Simulation summary

Compound, Case, Functional, Remark, Harmonic vibrational wavenumber ν̃ [cm-1]
amorphous InGaZnO4 with 6.9 OH/nm², "band of the antisymmetric Ga-C stretch of CH3 bonded to Ga (one mode per cell) at the reacting site before the step O-GaMe2* + H2O → O-GaMe(OH)* + CH4 (earlier: GaMe3 binds at O-H and loses Me as CH4), 1.2 nm² cell", DFT-PBEsol, "such values missed their lab check in r2SCAN+rVV10; one small patch, and a learned potential made the glass; noisy force constants", 589
amorphous Al2O3 with 7.2 OH/nm², "gain peak (mostly the O-H stretch of OH bonded to Al and Hf) in the infrared difference spectrum (after less before, reacting groups only, field normal to the surface, 20 cm-1 line width) of the step O-H* + HfCl4 → O-HfCl3* + HCl, 1.1 nm² cell", r²SCAN+rVV10, "such values missed their lab check in r2SCAN+rVV10; one small patch, and a learned potential made the glass; other bonds also changed, which the equation doesn't show; the product may have lower forms", 3828